First-principles data

Crystal	Space group	Case	Method	Remark	Substitution energy [eV]
GeSi2N4	Cc	Ga dopant on a Ge site (Ga_{Ge}), substituted fraction x = 1/4	PBEsol	doubtful: it includes the strain energy of another functional's geometry	1.00
ordered YSc0.5In0.5N2	C2/m	Sn dopant on an In site (Sn_{In}), substituted fraction x = 1/4	PBEsol	-	0.46
YTi2Ga4	I4/mmm	Si dopant on a Ga site (Si_{Ga}), substituted fraction x = 1/16	LDA	-	-0.22
NbMoS2Se2	P3m1	Sb dopant on a Mo site (Sb_{Mo}), substituted fraction x = 1/4	PET-OMAD-S (machine-learned potential)	doubtful: it includes the strain energy of another functional's geometry	4.36
Zr3Ti2Si3	P63/mcm	Nb substituting for Zr, 1 in 12	BLYP	doubtful: it includes the strain energy of another functional's geometry	0.59
TiMoN2	P-6	Bi dopant on a Mo site (Bi_{Mo}) (site 1 of 3), substituted fraction x = 1/9	PBE	-	5.37
ordered ScSbSe0.5Te2.5	Cm	Sn dopant on a Sc site (Sn_{Sc}) (next to 1 Sb, 1 Sc and 7 Te), substituted fraction x = 1/6	r2SCAN	doubtful: it includes the strain energy of another functional's geometry	2.60
SrLaAlO4	I4mm	Br dopant on an O site (Br_{O}) (site 2 of 3), substituted fraction x = 1/20	SevenNet-0 (machine-learned potential)	-	3.98
BaPtSi3	I4mm	Co dopant on a Pt site (Co_{Pt}), substituted fraction x = 1/5	PBEsol	-	1.38
Hf2TiC3	P2/m	vanadium dopant on a Ti site, substituted fraction x = 1/4	PBEsol	-	1.24
rutile (TiO2)	-	Si dopant on a Ti site (Si_{Ti}), substituted fraction x = 1/8	AM05	doubtful: it includes the strain energy of another functional's geometry	1.45
zinc-blende Si0.5Ge0.5	F-43m	Al dopant on a Si site (Al_{Si}), substituted fraction x = 1/16	MS2	doubtful: it includes the strain energy of another functional's geometry	0.41